DFT results

Zr2HfSc6 [#12] by DFT (r2SCAN) -> Sc 3d partial density of states at the Fermi level per eV per Sc atom 0.84, Hf 5d partial density of states at the Fermi level per eV per Hf atom 1.15, Zr 4d partial density of states at the Fermi level per eV per Zr atom 1.18
PdAsS [Pca21] by DFT (r2SCAN) -> Pd 4d partial density of states at the Fermi level per eV per Pd atom 0.57, As 4s partial density of states at the Fermi level per eV per As atom 0.13, As 4p partial density of states at the Fermi level per eV per As atom 0.35, S 3p partial density of states at the Fermi level per eV per S atom 0.46
U3ScRb4S8 [#166] by r²SCAN+rVV10 -> Sc 3d partial density of states at the Fermi level per eV per Sc atom 0.34, U 6d partial density of states at the Fermi level per eV per U atom 0.21, U 5f partial density of states at the Fermi level per eV per U atom 0.45, S 3p partial density of states at the Fermi level per eV per S atom 0.038
GaPtYCa [#38] by DFT (r2SCAN) -> Ca 3d partial density of states at the Fermi level per eV per Ca atom 0.37, Y 4d partial density of states at the Fermi level per eV per Y atom 0.75, Pt 5d partial density of states at the Fermi level per eV per Pt atom 0.20, Ga 4s partial density of states at the Fermi level per eV per Ga atom 0.028, Ga 4p partial density of states at the Fermi level per eV per Ga atom 0.91
Mn8NbTa3 [#156] by DFT (r2SCAN) -> Ta 5d partial density of states at the Fermi level per eV per Ta atom 0.89, Nb 4d partial density of states at the Fermi level per eV per Nb atom 0.95, Mn 3d partial density of states at the Fermi level per eV per Mn atom 0.54
CaMo6Se8 [R-3] by DFT (r2SCAN) -> Ca 3d partial density of states at the Fermi level per eV per Ca atom 0.10, Mo 4d partial density of states at the Fermi level per eV per Mo atom 0.88, Se 4p partial density of states at the Fermi level per eV per Se atom 0.32
Ga2CuIr2MnTi2 [#115] by DFT (r2SCAN) -> Ti 3d partial density of states at the Fermi level per eV per Ti atom 0.47, Mn 3d partial density of states at the Fermi level per eV per Mn atom 0.45, Ir 5d partial density of states at the Fermi level per eV per Ir atom 0.18, Cu 3d partial density of states at the Fermi level per eV per Cu atom 0.11, Ga 4s partial density of states at the Fermi level per eV per Ga atom 0.013, Ga 4p partial density of states at the Fermi level per eV per Ga atom 0.14
InAuPd2 [#51] by DFT (r2SCAN) -> Pd 4d partial density of states at the Fermi level per eV per Pd atom 0.17, Au 5d partial density of states at the Fermi level per eV per Au atom 0.090, In 5s partial density of states at the Fermi level per eV per In atom 0.064, In 5p partial density of states at the Fermi level per eV per In atom 0.28
Cu2ZrHfSi4 [#99] by DFT (r2SCAN) -> Hf 5d partial density of states at the Fermi level per eV per Hf atom 0.64, Zr 4d partial density of states at the Fermi level per eV per Zr atom 0.71, Cu 3d partial density of states at the Fermi level per eV per Cu atom 0.13, Si 3p partial density of states at the Fermi level per eV per Si atom 0.24
RhGaCuS4 [#91] by DFT (r2SCAN) -> Cu 3d partial density of states at the Fermi level per eV per Cu atom 1.17, Ga 4s partial density of states at the Fermi level per eV per Ga atom 0.017, Ga 4p partial density of states at the Fermi level per eV per Ga atom 0.11, Rh 4d partial density of states at the Fermi level per eV per Rh atom 1.09, S 3p partial density of states at the Fermi level per eV per S atom 0.90
SrAg8In3 [R3m] by DFT (r2SCAN) -> Sr 4d partial density of states at the Fermi level per eV per Sr atom 0.65, Ag 4d partial density of states at the Fermi level per eV per Ag atom 0.064, In 5s partial density of states at the Fermi level per eV per In atom 0.10, In 5p partial density of states at the Fermi level per eV per In atom 0.93
BiAuPd6 [#225] by DFT (r2SCAN) -> Pd 4d partial density of states at the Fermi level per eV per Pd atom 0.64, Au 5d partial density of states at the Fermi level per eV per Au atom 0.12, Bi 6s partial density of states at the Fermi level per eV per Bi atom 0.015, Bi 6p partial density of states at the Fermi level per eV per Bi atom 0.23